We ran PET-OMat-S (machine-learned potential) on tetragonal PtFe$_2$CoNi in P4mm and found that its shear modulus (Hill average) is 61.62 GPa, its Young's modulus (Hill average) is 166.2 GPa, its elastic constant C11 is 245.5 GPa, its elastic constant C12 is 132.6 GPa, its elastic constant C13 is 169.5 GPa and its elastic constant C33 is 212.2 GPa. When As2S2Se in R-3m is calculated with r2SCAN+D3(BJ), the formation energy is -0.1 eV/atom. When HfV2CrC4 in R3m is calculated with EV93, the magnetic moment is 0.2 μB/atom. We ran DFT-r2SCAN on BaSnCuSe3 in P21/m and found that its volume is 27 Å³/atom. We ran DFT-r2SCAN on tetragonal Rb$_2$SnH$_5$F in I4mm and found that its volume is 18 Å³/atom. When trigonal SnIn$_4$Te$_7$ in P-3m1 is calculated with DFT-HSE06 (remark: doubtful: it includes the strain energy of another functional's geometry), the formation energy is -0.3 eV/atom. We ran SevenNet-l3i5 (machine-learned potential) on Nb3Co2NiSi3 in P3m1 (+2% uniaxial strain along [0001]) and found that its energy relative to the unstrained cell is 1.074 meV/atom and its uniaxial stress, positive in tension is 1.177 GPa. When Nb2MoRu4Ag in P4/mmm (-1% biaxial strain in the (001) plane) is calculated with MACE-MPA-0 (machine-learned potential) (remark: doubtful: it relaxed to a cell whose proportions differ from the given one's by over 8%), the energy relative to the unstrained cell is 1.496 meV/atom and the mean in-plane stress, positive in tension is -1.564 GPa. We ran DFT-r2SCAN on AgCuHgGeTe4 in Ama2 and found that its density is 6.475 g/cm³, its mean distance to the nearest neighbour is 2.618 Å, its lattice constant a is 9.221 Å, its lattice constant b is 8.831 Å, its lattice constant c is 12.03 Å and its mean distance from the Te site to its 4 nearest neighbours is 2.716 Å. We ran MACE-MPA-0 (machine-learned potential) on tetragonal Nb$_3$Ni$_4$ in I4/mmm and found that its lowest optical phonon at the zone centre (negative if imaginary) is 88.46 cm⁻¹. We ran r2SCAN+rVV10 on GaBiSe in R-3m and found that its volume is 26 Å³/atom. We ran DFT-r2SCAN on orthorhombic Nb$_2$MoIr$_3$Co$_6$ in Pmmm (+2.4% (001) biaxial strain, out-of-plane dimension fixed) (remark: doubtful) and found that its energy relative to the unstrained cell is 23.72 meV/atom and its mean in-plane stress, positive in tension is 11.47 GPa. We ran BEEF-vdW on triclinic InSbSe$_4$ in P-1 (remark: doubtful: it includes the strain energy of another functional's geometry) and found that its formation energy is -0.2 eV/atom. We ran DFT-PBEsol on monoclinic ordered In$_{1.75}$Ga$_{0.25}$AsBi in Pm and found that its volume is 32 Å³/atom. We ran PET-OMat-S+D3(BJ) (machine-learned potential) on cubic KCaHgSb in P-43m (cell parameters taken from KBaHgSb) and found that its shear modulus (Hill average) is 11.79 GPa, its Young's modulus (Hill average) is 26.93 GPa, its elastic constant C11 is 35.03 GPa, its elastic constant C12 is 1.31 GPa, its elastic constant C44 is 9.24 GPa and its Poisson's ratio (Hill average) is 0.142. When tetragonal Cr$_2$FeGaN in P4/mmm ((001) plane strained biaxially by -1.2%) is calculated with MACE-MPA-0 (machine-learned potential), the volume is 11 Å³/atom. When cubic cobalt monogermanide (CoGe) in F-43m is calculated with r2SCAN+rVV10, the formation energy is 0.7 eV/atom. When tetragonal WCo$_2$Zn in P4/mmm (-2.4% (001) biaxial strain, out-of-plane dimension fixed) is calculated with rMS-RPBEl, the density of states within about 0.2 eV of the Fermi level is 0.590 states/eV per atom, the mean Fermi velocity is 4.766 10⁵ m/s, the energy relative to the unstrained cell is 25.30 meV/atom and the mean in-plane stress, positive in tension is -13.75 GPa. We ran r2SCAN+D3(BJ) on hexagonal WSSe in P-6m2 (P-6m2 ordering, 0% unlike pairs) and found that its energy relative to the P3m1 order is 2.166 meV/atom. When orthorhombic BeCu$_2$GeSe$_4$ in Ama2 is calculated with DFT-r2SCAN, the density of states within about 0.4 eV of the Fermi level is 0.345 states/eV per atom. When rhombohedral Ti$_3$CrGe$_4$ in R-3m is calculated with SCAN+rVV10 (remark: doubtful: it includes the strain energy of another functional's geometry), the formation energy is -0.4 eV/atom. When rhombohedral vanadium diselenide (VSe$_2$) in R3m (cell parameters taken from TaSe$_2$) is calculated with HSE06+D3(BJ), the calculated band gap is 0.0 eV. We ran WC on trigonal Fe$_5$Si in P-3m1 ((0001) plane strained biaxially by -1%) and found that its density of states within about 0.2 eV of the Fermi level is 0.781 states/eV per atom, its spin polarisation near the Fermi level is -12.15 %, its largest spin moment on one atom is 2.349 μB, its energy relative to the unstrained cell is 3.432 meV/atom and its mean in-plane stress, positive in tension is -4.758 GPa. When LaY4 in R-3m is calculated with DFT-PBEsol, the bulk modulus is 39 GPa.